{"formula": "hexagonal InCuCa", "sg": "P-62m", "case": "(10-10)-oriented surface, d_slab = 19.1 Å", "xc": "r²SCAN", "surface energy [J/m²]": 0.9}
{"formula": "tetragonal ordered Hg0.75Zn0.25Se", "sg": "I-42m", "xc": "PET-MAD-S 1.6 (machine-learned potential)", "shear modulus (Hill average) [GPa]": 16.75, "Young's modulus (Hill average) [GPa]": 45.22, "elastic constant C11 [GPa]": 62.90, "elastic constant C12 [GPa]": 43.73, "elastic constant C13 [GPa]": 43.76, "elastic constant C33 [GPa]": 62.41}
{"formula": "orthorhombic TiWTa2C4", "sg": "Cmmm", "xc": "r2SCAN+SOC", "density of states within about 0.4 eV of the Fermi level [states/eV per atom]": 0.319}
{"formula": "HfZr3SeTe7", "sg": "Pm", "case": "neutral Te vacancy (site 2 of 7), 24-atom cell", "xc": "r2SCAN+D3(BJ)", "mean outward shift of the defect site's first shell of neighbours [Å]": 0.344, "largest shift of a host atom [Å]": 0.479}
{"formula": "tetragonal Tl12PdNi", "sg": "I4/mmm", "xc": "r²SCAN", "calculated band gap [eV]": 0.0}
{"formula": "BaPtIrGe2", "sg": "I-4m2", "case": "neutral Ba vacancy, 25-atom cell, from the pure elements", "xc": "PBEsol", "formation energy [eV]": 2.7}
{"formula": "tetragonal VCs2Cl4Br2", "sg": "I4/mmm", "case": "(101)-oriented surface, d_slab = 11.9 Å", "xc": "LDA", "density of states within about 0.2 eV of the Fermi level [states/eV per atom]": 0.855, "spin polarisation near the Fermi level [%]": 100, "largest spin moment on one atom [μB]": 0.910}
{"formula": "perovskite yttrium chromite", "case": "(001)-oriented surface, d_slab = 10.4 Å", "xc": "r²SCAN", "remark": "not the ground state", "electron affinity [eV]": 3.2}